Formula & Space group & Method & Remark & Formation energy from the elements [eV per atom] \\
\hline
Mg3Hf3Ni5Pd & Cmm2 & optB88-vdW & doubtful: it includes the strain energy of another functional's geometry & -0.45 \\